{"formula": "In5Rh4Li", "sg": "C2/m, no. 12", "case": "(101)-oriented surface", "xc": "r²SCAN+rVV10", "γ_surf [J/m2]": 1.36}
{"formula": "NdTaO4", "sg": "P21/c", "case": "(001) surface", "xc": "DFT-r2SCAN", "γ_surf [J/m2]": 1.13}
{"formula": "Au2BaTe2", "sg": "Fmmm, no. 69", "case": "(010)-oriented surface", "xc": "r²SCAN+rVV10", "γ_surf [J/m2]": 0.35}
{"formula": "ordered Bi2Te1.5S1.5", "sg": "R3m, no. 160", "case": "(11-20)-oriented surface", "xc": "r²SCAN+rVV10", "γ_surf [J/m2]": 0.60}
{"formula": "Ti3SnO", "sg": "Pm-3m", "case": "(111) surface", "xc": "r²SCAN+rVV10", "γ_surf [J/m2]": 1.45}
{"formula": "Al8Au3", "sg": "Cmmm, no. 65", "case": "(021)-oriented surface", "xc": "DFT-r2SCAN", "γ_surf [J/m2]": 1.08}
{"formula": "Pt7Rh9Ta4", "sg": "Pm, no. 6", "case": "(001)-oriented surface", "xc": "DFT-r2SCAN", "γ_surf [J/m2]": 2.40}
{"formula": "Bi2InBa2F", "sg": "P42/mcm, no. 132", "case": "(110)-oriented surface", "xc": "r²SCAN+rVV10", "γ_surf [J/m2]": 0.57}
{"formula": "Hf2Sc3B4N3", "sg": "P63mc, no. 186", "case": "(10-14)-oriented surface", "xc": "DFT-PBEsol", "γ_surf [J/m2]": 3.03}
{"formula": "Bi2Sc4O", "sg": "I4/mmm, no. 139", "case": "(001)-oriented surface", "xc": "DFT-r2SCAN", "γ_surf [J/m2]": 0.52}
{"formula": "CaSr2Li2Na2Si2N6", "sg": "Cm, no. 8", "case": "(010)-oriented surface", "xc": "DFT-r2SCAN", "γ_surf [J/m2]": 0.80}
{"formula": "LiHTeO4", "sg": "Pc, no. 7", "case": "(100)-oriented surface", "xc": "r²SCAN+rVV10", "remark": "may be polar", "γ_surf [J/m2]": 0.62}
{"formula": "Cu3AsS4", "sg": "I-42m, no. 121", "case": "(111)-oriented surface", "xc": "r²SCAN+rVV10", "γ_surf [J/m2]": 0.54}
{"formula": "Zr2Y", "sg": "P6/mmm, no. 191", "case": "(11-21)-oriented surface", "xc": "DFT-r2SCAN", "γ_surf [J/m2]": 1.61}
{"formula": "Ga8Pd3Tb3", "sg": "Cmcm, no. 63", "case": "(010)-oriented surface, another cut", "xc": "DFT-r2SCAN", "γ_surf [J/m2]": 1.25}
{"formula": "beta-sulfuric anhydride", "case": "(001)-oriented surface", "xc": "DFT-r2SCAN", "γ_surf [J/m2]": 0.03}